Calculated properties

Calculations on HgCu2SbS4 in I-42m with r²SCAN yield a V/N of 22.0 Å³/atom.

With PET-OMat-S (machine-learned potential), we obtain for the cesium manganese cadmium bromide Cs2MnCdBr6 in P-3m1 (1/1 SL) a V/N of 36.2 Å³/atom.

Calculations on CdSSe2 in C2/m with r²SCAN yield a V/N of 23.1 Å³/atom.

Calculations on FePtNi2 in I-4m2 with GGA-PBEsol yield a V/N of 11.9 Å³/atom.